[r2SCAN+rVV10] Pt adatom on Pt(111), 1.5% biaxial tension (remark: this method missed its lab check on metal adatoms; the slab's magnetism may be an artefact): adsorption energy referenced to the isolated gas-phase atom (negative if bound) = -4.975 eV
[r2SCAN+rVV10] a single W adatom on two layers of pseudomorphic Ag on W(110) (remark: this method missed its lab check on metal adatoms; a lower site may have been missed; the adatom is metastable, as it's lower once it enters or rearranges the surface; the added element's arrangement is assumed): adsorption energy referenced to the isolated gas-phase atom (negative if bound) = -2.611 eV
[RPBE] lone Ni adatom on 1.5% biaxially compressed Mo(110) (remark: the same calculation in r2SCAN+rVV10 missed its lab check on metal adatoms): adsorption energy referenced to the isolated gas-phase atom (negative if bound) = -4.102 eV
[HSE06+D3(BJ)//r2SCAN+rVV10] a single Mn adatom on monolayer MoSe2 (remark: the same calculation in r2SCAN+rVV10 missed its lab check on metal adatoms): adsorption energy referenced to the isolated gas-phase atom (negative if bound) = -0.798 eV
[HSE06+D3(BJ)//r2SCAN+rVV10] a single Fe adatom on bare β-Si3N4(0001) (remark: the same calculation in r2SCAN+rVV10 missed its lab check on metal adatoms; the surface is metastable, as it has a lower form): adsorption energy referenced to the isolated gas-phase atom (negative if bound) = -4.364 eV
[rev-vdW-DF2] lone N adatom on an octahedrally coordinated (1T) PtS2 monolayer (remark: not checked against measurements; the adatom is metastable, as it's lower once it enters or rearranges the surface): adsorption energy referenced to the isolated gas-phase atom (negative if bound) = -2.600 eV
[r2SCAN+rVV10] P adatom on Al(100) (remark: not checked against measurements): adsorption energy referenced to the isolated gas-phase atom (negative if bound) = -4.615 eV
[r2SCAN+rVV10] single Sb atom adsorbed on TiN(111) with a complete O overlayer at the bulk-continuation N sites (remark: not checked against measurements; an idealized termination): adsorption energy referenced to the isolated gas-phase atom (negative if bound) = -0.641 eV
[GGA-PBEsol] Cr adatom on Ta(100) (remark: the same calculation in r2SCAN+rVV10 missed its lab check on metal adatoms; functionals disagree on its spin): adsorption energy referenced to the isolated gas-phase atom (negative if bound) = -4.082 eV
[GGA-PBEsol] single Ge atom adsorbed on monolayer WSe2 (remark: not checked against measurements): adsorption energy referenced to the isolated gas-phase atom (negative if bound) = -1.154 eV
[RPBE] single Co adatom on the Ru_0.75Sb_0.25 top layer of Ru(0001) (remark: the same calculation in r2SCAN+rVV10 missed its lab check on metal adatoms; the added element's arrangement is assumed): adsorption energy referenced to the isolated gas-phase atom (negative if bound) = -3.057 eV
[RPBE] single Co adatom on the Cu_0.75Ru_0.25 top layer of Cu(100) (remark: the same calculation in r2SCAN+rVV10 missed its lab check on metal adatoms; the slab's magnetism may be an artefact; the added element's arrangement is assumed): adsorption energy referenced to the isolated gas-phase atom (negative if bound) = -3.345 eV
[GGA-PBEsol] a single Cl adatom on Zn(0001) (remark: not checked against measurements): adsorption energy referenced to the isolated gas-phase atom (negative if bound) = -3.258 eV